First-principles data

| compound | space group | system | method | remark | result |
|---|---|---|---|---|---|
| amorphous GaZnO_x (Ga/Zn = 5/1) | - | O atom (neighbours Ga at 1.79 Å (which has 4 O), Ga at 1.93 Å (5 O), Zn at 2.00 Å (4 O)), defect-free, quenched sample 8, 1 eV broadening, energy scale calibrated to ZnO's measured peak | r2SCAN with half a core hole | not checked against measurements; a learned potential made the glass | peak cross-section of the O K-edge absorption (1st of 3 peaks) 1.18 Mb; peak cross-section of the O K-edge absorption (2nd of 3 peaks) 1.22 Mb; peak cross-section of the O K-edge absorption (3rd of 3 peaks) 0.65 Mb |
| gas-phase ligand exchange between Sn(C₂H₅)(CH₃)₃ and Zn(C₂H₅)₂ to form Sn(C₂H₅)₂(CH₃)₂ and Zn(C₂H₅)(CH₃) | - | - | transition-state theory with Eckart tunneling on PBE0-D3(BJ)//ωB97X-D3(BJ) | not checked against measurements | log10 of the rate constant in cm³ molecule⁻¹ s⁻¹ (100 °C, high-pressure limit) -34.6; log10 of the rate constant in cm³ molecule⁻¹ s⁻¹ (200 °C, high-pressure limit) -30.8; log10 of the rate constant in cm³ molecule⁻¹ s⁻¹ (300 °C, high-pressure limit) -28.2; log10 of the rate constant in cm³ molecule⁻¹ s⁻¹ (400 °C, high-pressure limit) -26.4 |
| TaC (tantalum monocarbide) | Fm-3m, no. 225 | point defect Sn(Ta), rich limits set by the pure elements or spontaneous vacancies, ignoring other compounds | RPBE on r2SCAN geometries | not checked against measurements | solution energy (Ta-rich, Sn from bulk Sn) 4.69 eV; solution energy (C-rich, Sn from bulk Sn) 4.28 eV |
| gaseous SnOF2 | - | name: difluorooxotin | G0W0@ωB97X-D3(BJ)//ωB97X-D3(BJ) | not checked against measurements | binding energy of occupied level 2 (counted from the highest, with levels of like energy grouped) 13.3 eV; binding energy of occupied level 3 (counted from the highest, with levels of like energy grouped) 15.5 eV; binding energy of occupied level 4 (counted from the highest, with levels of like energy grouped) 16.1 eV; binding energy of occupied level 5 (counted from the highest, with levels of like energy grouped) 16.5 eV; binding energy of occupied level 6 (counted from the highest, with levels of like energy grouped) 18.5 eV; binding energy of occupied level 7 (counted from the highest, with levels of like energy grouped) 28.1 eV |
| bare Cu(110) | - | reaction NH3 → NH2* + H* (dissociative adsorption), 1.08 nm² cell | r2SCAN+rVV10 | - | H-N distance at the transition state (a bond that the reaction breaks) 1.61 Å; lower bound on the transition state's imaginary frequency 1171 cm-1 |
| SiC (carborundum) | P6₃mc, no. 186 | 6H polytype, in shear on (0001) along [2-1-10], other stresses relaxed | r2SCAN | this method missed its lab check | ratio of the ideal strength to the shear modulus 0.199 |
| interstitial H near the interface of SiO2 on Si(001) (model 2) | - | 1.3 Å into the Si from interface 1, bonded to 2 Si at charge +1, bonded to 1 Si at charge -1 | r2SCAN | one site in one model; shallow levels aren't counted | stable charge with the Fermi level at the VBM of Si 1 e; stable charge with the Fermi level at the CBM of Si -1 e |
| Sn-doped Sr₄Ti₃O₁₀ (Ruddlesden-Popper phase, 2 Ti replaced per 2 formula units) | - | lowest arrangement found, stress-free, space group Cmce, the ideal Ruddlesden-Popper cell's axes a ≤ b, single domain at 0 K and fixed strain | r2SCAN+rVV10 with PBEsol's Born charges and ε∞ | this method missed its lab check; the Ruddlesden-Popper cell can't hold tilts that may lower it; functionals give different space groups | mean static permittivity 108; static permittivity along a 151; static permittivity along b 151; static permittivity along c 21.0 |